Calculated properties

InGaZnO4 (amorphous, quench rate = 270 K/ps), O atom (bonded to 2 Ga and 2 Zn at 1.94 to 2.08 Å), quenched structure 7, no defects
functional: LAK on r2SCAN geometries
remark: such values missed their lab check; a learned potential made the glass
quadrupole coupling C_Q of ¹⁷O: 2.69 MHz